Computed values

## strontium platinum gold silicide Sr₂Pt₃AuSi₄ (space group P4̄m2, No. 115)
HSE results
average DOS within approximately ±0.4 eV of the Fermi level: 0.343 states/eV per atom

## InNiSb (space group F-43m), neutral Sb-on-Ni antisite, 24-atom cell
GGA-PBEsol results
remark: doubtful
average DOS within approximately ±0.4 eV of the Fermi level: 0.452 states/eV per atom

## Ca2Au3Sn2 (space group C2/m), neutral Ca-on-Sn antisite (13-fold site), 42-atom cell
HISS results
average DOS within approximately ±0.4 eV of the Fermi level: 0.228 states/eV per atom

## MgLaSb2 (space group P4/nmm), neutral Mg vacancy, 32-atom cell
HSE results
average DOS within approximately ±0.4 eV of the Fermi level: 0.293 states/eV per atom

## cobalt zirconium silicide Co₂ZrSi₂ (space group I4/mmm, No. 139), cadmium substitutional on silicon, 1 out of 10
r²SCAN results
average DOS within approximately ±0.4 eV of the Fermi level: 0.520 states/eV per atom

## yttrium copper telluride Y₂Cu₂Te (space group P6̄m2, No. 187), manganese substitutional on copper (site 2 of 2), Mn doping level: 12.5%
HISS results
average DOS within approximately ±0.4 eV of the Fermi level: 0.443 states/eV per atom
spin polarization near the Fermi level: -18.60 %
max. atomic spin moment ms: 4.409 Bohr magnetons

## hafnium zirconium vanadium sulfide HfZrV₂S₈ (space group C2/m, No. 12)
LDA results
average DOS within approximately ±0.4 eV of the Fermi level: 0.570 states/eV per atom
spin polarization near the Fermi level: 61.35 %
max. atomic spin moment ms: 0.916 Bohr magnetons

## tungsten molybdenum germanide WMoGe₄ (space group Cmmm, No. 65), neutral molybdenum vacancy, 36-atom supercell
GGA-PBEsol results
average DOS within approximately ±0.4 eV of the Fermi level: 0.221 states/eV per atom

## yttrium hafnium platinum silicide Y₂HfPt₃Si₄ (space group P4̄m2, No. 115), neutral yttrium vacancy, 30-atom supercell
r2SCAN+SOC results
average DOS within approximately ±0.4 eV of the Fermi level: 0.373 states/eV per atom

## D019 WIr₃, chromium substitutional on tungsten, 1 out of 6
GGA-PBEsol results
average DOS within approximately ±0.4 eV of the Fermi level: 0.614 states/eV per atom
spin polarization near the Fermi level: 13.58 %
M_tot per cell: 1.161 Bohr magnetons
max. atomic spin moment ms: 1.254 Bohr magnetons

## LaRhAl4Si2 (space group P4/mmm)
HSEsol results
average DOS within approximately ±0.4 eV of the Fermi level: 0.240 states/eV per atom

## lanthanum iridium tin germanide La₂Ir₄Sn₃Ge (space group P4̄m2, No. 115), neutral iridium vacancy (site 3 of 3), 30-atom supercell
HSE results
average DOS within approximately ±0.4 eV of the Fermi level: 0.415 states/eV per atom

## Pd-Ni-Ag-Sn compound Pd₂NiAg₃Sn₂ (space group Pm, No. 6), platinum substitutional on palladium (site 2 of 2), 1 out of 8
r2SCAN+SOC results
average DOS within approximately ±0.4 eV of the Fermi level: 0.460 states/eV per atom

## TaSi2 (space group P3212), Ru substituting for Si, 1 in 18
r2SCAN+SOC results
average DOS within approximately ±0.4 eV of the Fermi level: 0.354 states/eV per atom

## Lu-Pt compound Lu₂Pt (space group Pnma, No. 62), (010) slab, slab thickness = 4.6 Å
HSE results
average DOS within approximately ±0.4 eV of the Fermi level: 0.438 states/eV per atom

## Ti3PdAl2 (space group Cmmm), Au substituting for Pd, 1 in 6
HISS results
average DOS within approximately ±0.4 eV of the Fermi level: 0.638 states/eV per atom

## Ba-Mg-Ga compound Ba₂Mg₆Ga₃ (space group P31m, No. 157), neutral gallium vacancy, 33-atom supercell
LDA results
average DOS within approximately ±0.4 eV of the Fermi level: 0.640 states/eV per atom

## Ti₂Pd₃Te₈Se₂ (space group P3m1, No. 156)
optB88-vdW results
average DOS within approximately ±0.4 eV of the Fermi level: 0.611 states/eV per atom

## Ba-Eu-Cu-Al compound BaEu₂Cu₆Al₃ (space group C2/m, No. 12)
HISS results
average DOS within approximately ±0.4 eV of the Fermi level: 0.390 states/eV per atom
spin polarization near the Fermi level: -3.83 %
max. atomic spin moment ms: 6.997 Bohr magnetons
enthalpy of mixing ΔH_mix from the R3̄m end members BaCu₂Al and EuCu₂Al: 5.195 meV atom⁻¹

## Ga-Sn-Bi compound Ga₂Sn₂Bi (space group I4/mmm, No. 139), neutral bismuth vacancy, 25-atom supercell
GGA-PBEsol results
average DOS within approximately ±0.4 eV of the Fermi level: 0.498 states/eV per atom

## güggenite (MgCu₂O₃), iron substitutional on magnesium, 1 out of 8
GGA-PBEsol results
remark: doubtful: the cells may be in different spin or electronic states, so their differences needn't come from the stated change
average DOS within approximately ±0.4 eV of the Fermi level: 0.359 states/eV per atom

## zirconium niobium nitride Zr₃Nb₄N₇ (space group Cm, No. 8)
r2SCAN+SOC results
average DOS within approximately ±0.4 eV of the Fermi level: 0.281 states/eV per atom

## tantalum palladium sulfide Ta₂PdS₆ (space group C2/m, No. 12)
vdW-DF2 results
average DOS within approximately ±0.4 eV of the Fermi level: 0.110 states/eV per atom

## Ti₂ZnN MAX phase, gold substitutional on titanium, Au doping level: 6.25%
SOGGA results
average DOS within approximately ±0.4 eV of the Fermi level: 0.531 states/eV per atom